RbTiSe2 (C2/c), (001) surface, 8.3 Å film by r2SCAN => surface energy 0.62 J/m2
UMnO4 (Imma), neutral U vacancy, 24-atom cell by r2SCAN => net spin moment of the cell 14 μB, largest spin moment on one atom 3.647 μB
strontium titanium ruthenium oxide (Sr2TiRuO6) (#225), neutral Ru vacancy defect (Vac_Ru), supercell size: 40 atoms by r2SCAN => mean outward shift of the defect site's first shell of neighbours 0.113 Å, largest shift of a host atom 0.280 Å
Sc4InAl (P-6m2), (11-20) surface, 9.8 Å film by MACE-MPA-0 (machine-learned potential) => surface energy 1.11 J/m2
calcium platinum palladium boride (CaPt3PdB) (#191), substitutional Au on the Pd site (Au_Pd), substitution level 1/6 by HSE06 => substitution energy -0.14 eV
Mg2Ge2PSb2As (#5) by PET-OMat-S (machine-learned potential) => shear modulus (Hill average) 20.42 GPa, Young's modulus (Hill average) 53.19 GPa, highest zone-centre vibration of the computed cell 326.5 cm⁻¹, energy of mixing from Mg2Ge2PAs3 and Mg2Ge2PSb3 in the C2 structure 19.44 meV/atom, Poisson's ratio (Hill average) 0.302, longitudinal speed of sound in a polycrystal 4.222 km/s
lutetium yttrium oxide (LuYO4), (010)-cut slab, with a thickness of about 7 Å, orientation given in the ordered crystal's own axes by PBEsol => theoretical smallest direct gap 2.698 eV
PtGaAl4 (I41/amd), (110) surface, 6.3 Å film by HSE06 => density of states within about 0.2 eV of the Fermi level 0.322 states/eV per atom
rutile VO2 (#136) by LDA => density of states within about 0.2 eV of the Fermi level 0.535 states/eV per atom, spin polarisation near the Fermi level 83.35 %, largest spin moment on one atom 1.098 μB
palladium sulfide (Pd3S) (#63), (100)-oriented surface, film thickness 11.0 Å by r2SCAN => mean distance to the nearest neighbour 2.294 Å, distance between the film's outermost nuclei 9.931 Å, shortest distance between two atoms 2.239 Å
Y-Mn-Sn compound Y3Mn4Sn4 (#71) by HSE06 (remark: doubtful: it includes the strain energy of another functional's geometry) => formation energy -0.49 eV/atom
InGaSSe (#156), free-standing 2D crystal, 1-layer-thick film by r2SCAN+D3(BJ)-ATM (remark: doubtful) => ionization energy 6.14 eV
Zn-Al compound ZnAl (#123), (110)-oriented surface, film thickness 6.0 Å by r2SCAN => mean distance to the nearest neighbour 2.769 Å, distance between the film's outermost nuclei 4.043 Å, shortest distance between two atoms 2.757 Å
Fe-Co compound Fe7Co2 (#164), (10-10)-oriented surface, film thickness 10.3 Å by r2SCAN => density of states within about 0.2 eV of the Fermi level 0.517 states/eV per atom, spin polarisation near the Fermi level -42.67 %, largest spin moment on one atom 3.107 μB
Ba4Ag2Ga (R-3m), neutral Ba vacancy (5-fold site), 28-atom cell by OFR2 => density of states within about 0.4 eV of the Fermi level 0.849 states/eV per atom
Sr5Al5Sn (P-6m2), Pb substituting for Al (3-fold site), 1 in 20 by r2SCAN => substitution energy -0.54 eV
La-Ni-Zn compound LaNi2Zn5 (#71) by r2SCAN+rVV10 => density of states within about 0.2 eV of the Fermi level 0.510 states/eV per atom
Cu-Ga-Sn compound CuGaSn (#166) by PBEsol => lowest optical phonon at the zone centre (negative if imaginary) 52.13 cm⁻¹
Eu-Hg-Pb compound EuHgPb (#186), (10-10)-oriented surface, film thickness 8.6 Å by PBEsol (remark: doubtful: the average over energy may be far from the value at the Fermi level itself, and can even change the other way) => density of states within about 0.2 eV of the Fermi level 1.373 states/eV per atom, spin polarisation near the Fermi level 72.12 %
InGa4AlN3As3 (#143) by PBEsol => volume 17.1 Å³/atom
NiGeO3 (#148), (11-20)-oriented surface, film thickness 9.9 Å by PBEsol => electron affinity 5.80 eV
Si (#17), neutral monovacancy (Vac_Si) (site 5 of 7), relative to the pure elements, supercell of 72 atoms by SCC-DFTB (tight binding) => formation energy 3.94 eV
niobium cobalt bismuth antimonide (Nb6Co2BiSb) (#6) by PBEsol => theoretical band gap 0.00 eV
Pb4Se3Te (#11), (100)-oriented surface, film thickness 10.1 Å by PBEsol (remark: doubtful: the cells may differ in a second way, such as a distortion that only some of them made, so their differences needn't come from the stated change) => surface energy 0.38 J/m2
Ga4AlSb5 (I-4m2), (100) surface, 6.5 Å film by HSE06 => mean distance to the nearest neighbour 2.653 Å, distance between the film's outermost nuclei 4.875 Å, shortest distance between two atoms 2.640 Å
barium bismuth aluminum oxide (BaBi2Al2O7) (#155), substitutional As on the Bi site (As_Bi), substitution level 1/8 by EV93 => theoretical widest gap near the Fermi level 3.726 eV, theoretical gap between filled and empty levels 3.726 eV
Sr-Ca-Au-Sn compound SrCaAu2Sn2 (#164), substitutional Eu on the Sr site (Eu_Sr), substitution level 1/6 by r2SCAN => substitution energy -0.03 eV
Zn5SSe2Te2 (Cm), (010) surface, 8.2 Å film by HSE06 => theoretical smallest direct gap 2.813 eV
Ni5Cu2Ga (I4/mmm), neutral Ga vacancy, 32-atom cell by PBEsol => density of states within about 0.4 eV of the Fermi level 1.135 states/eV per atom, spin polarisation near the Fermi level -30.68 %, net spin moment of the cell 6.351 μB, largest spin moment on one atom 0.444 μB
Ca3Mg4 (I4/mmm), (101) surface, 11.1 Å film by vdW-DF-cx => work function 2.40 eV
zirconium titanium carbide (Zr2TiC3) (#139), substitutional W on the Ti site (W_Ti), substitution level 1/5 by r2SCAN => substitution energy 1.39 eV
A15 V3Au (#223) by r2SCAN+D3(BJ)-ATM => density of states within about 0.4 eV of the Fermi level 1.326 states/eV per atom